DFT results

When the (10-11) face of hexagonal Laves phase TaCr$_2$ (outermost layer a half layer of Cr, subsurface 2 Cr) is calculated with r2SCAN, the surface energy is 3.57 J/m^2.

When the (100) face of YMgCu$_4$ in F-43m (outermost layer a half layer of Mg, subsurface 2 Cu) is calculated with r2SCAN, the surface energy is 1.46 J/m^2.

When the (110) face of CaScO(AsO$_4$) in C2/c (outermost layer O, subsurface CaOAs) is calculated with r2SCAN, the surface energy is 0.91 J/m^2.

When the (221) face of PuOsB$_4$ in Cmmm (outermost layer 2 B, subsurface B) is calculated with r2SCAN, the surface energy is 2.31 J/m^2.

We ran r2SCAN on the (001) surface of Ca2NiO4 in I4/mmm (ending in O over Ca) and found that its surface energy is 0.84 J/m^2.

When the (10-10) face of Ba$_2$MgIn$_6$ in P-3m1 (outermost layer In, subsurface Ba) is calculated with r2SCAN, the surface energy is 0.51 J/m^2.

When the (10-10) face of hexagonal tungsten silicide in P6$_2$22 (outermost layer a half layer of W, subsurface 2 Si) is calculated with r2SCAN, the surface energy is 2.42 J/m^2.

We ran r2SCAN+rVV10 on the (111) face of Ba$_2$SrSnSe$_4$ in P2/m (outermost layer Ba$_2$SrSnSe$_4$, subsurface Ba$_2$SrSnSe$_4$) and found that its surface energy is 0.39 J/m^2.

We ran r2SCAN on the (101) face of Ho$_3$Al$_2$ in P4$_2$/mnm (outermost layer Ho, subsurface Al) and found that its surface energy is 1.13 J/m^2.

We ran r2SCAN on the (0001) surface of Ti3N in P6322 (ending in half a plane of N over 3 Ti) and found that its surface energy is 2.75 J/m^2.

We ran r2SCAN on the (100) face of ZrPtZn$_5$ in P4/mmm (outermost layer a half layer of Zn, subsurface ZrPtZn$_2$) and found that its surface energy is 1.52 J/m^2.

When the (100) face of gadolinium titanate in Cmc2$_1$ (outermost layer Gd$_2$Ti$_2$O$_7$, subsurface Gd$_2$Ti$_2$O$_7$) is calculated with r2SCAN, the surface energy is 1.29 J/m^2.

We ran r2SCAN on the (10-14) surface of La2TeF4 in R-3m (ending in F over F and La) and found that its surface energy is 0.64 J/m^2.

When the (010) face of La$_2$NiO$_3$F$_2$ in Cccm (outermost layer a half layer of O, subsurface F) is calculated with r2SCAN+U, the surface energy is 1.15 J/m^2.

We ran r2SCAN on the (10-10) face of MgAl$_2$Si$_2$ in P-3m1 (outermost layer a half layer of Mg, subsurface AlSi) and found that its surface energy is 0.96 J/m^2.

We ran r2SCAN+rVV10 on the (010) face of La$_3$BiSe$_6$ in Cmc2$_1$ (outermost layer Bi, subsurface 3 Se and 3 La) and found that its surface energy is 0.70 J/m^2.

When the (100) face of body-centered cubic magnesium metal (outermost layer a half layer of Mg, subsurface Mg) is calculated with r2SCAN, the surface energy is 0.84 J/m^2. In the lab, Mg (P63/mmc) shows a mean surface energy of 0.79 J/m².

We ran r2SCAN on the (0001) face of ZrMn$_6$Ge$_6$ in P6/mmm (outermost layer a half layer of Ge, subsurface Ge) and found that its surface energy is 1.62 J/m^2.

We ran r2SCAN+rVV10 on the (101) surface of CeTeCl in Pnma (ending in CeTe over Te) and found that its surface energy is 0.72 J/m^2.

When the (112) surface of Mo2CoB2 in Immm (ending in B over Mo) is calculated with r2SCAN, the surface energy is 3.18 J/m^2.

We ran r2SCAN+U on the (10-14) face of SrMn(SO$_4$)$_2$ in R-3 (outermost layer O, subsurface O and O) and found that its surface energy is 0.32 J/m^2.

When the (10-1) face of Ba$_5$SrO$_6$ in C2/m (outermost layer Ba$_5$SrO$_6$, subsurface Ba$_5$SrO$_6$) is calculated with r2SCAN, the surface energy is 0.43 J/m^2.

We ran r2SCAN on the (10-1) face of CsCeF$_5$ in P2$_1$/c (outermost layer F (out of 3 F), subsurface F, a half layer of F, 2 F, F, CsCeF$_3$, Cs$_2$Ce$_2$F$_2$, CsCeF$_3$, F, 2 F and 3 F) and found that its surface energy is 0.27 J/m^2.

When the (11-20) face of SrTa$_4$O$_{11}$ in P6$_3$22 (outermost layer 2 O, subsurface a half layer of O, 2 Ta, TaO$_2$ and 2 O) is calculated with r2SCAN, the surface energy is 1.10 J/m^2.

When the (11-20) face of MgCdTeSe in R3m (outermost layer MgCdTeSe, subsurface MgCdTeSe) is calculated with r2SCAN+rVV10, the surface energy is 0.42 J/m^2.

When the (001) surface of tetragonal LaOF in P4/nmm (ending in half a plane of F over La) is calculated with r2SCAN, the surface energy is 0.88 J/m^2.

When the (110) face of Y$_2$B$_3$C$_2$ in Cmmm (outermost layer Y, subsurface B) is calculated with r2SCAN, the surface energy is 1.86 J/m^2.

We ran r2SCAN+U on the (100) face of beta-BFO (outermost layer 2 O, subsurface Bi) and found that its surface energy is 0.85 J/m^2.

We ran r2SCAN on the (102) face of dibarium trisilicate in P2$_1$/c (outermost layer Ba, subsurface O and O) and found that its surface energy is 0.80 J/m^2.

When the (001) face of orthorhombic PdSn (outermost layer Sn, subsurface Pd) is calculated with r2SCAN, the surface energy is 1.04 J/m^2.

We ran r2SCAN on the (014) face of Ti$_4$GeSi$_3$ in P2$_1$/m (outermost layer GeSi$_3$, subsurface 4 Ti) and found that its surface energy is 1.47 J/m^2.

When the (10-11) surface of HoV6Sn6 in P6/mmm (ending in 2 Sn over 3 V) is calculated with r2SCAN, the surface energy is 1.52 J/m^2.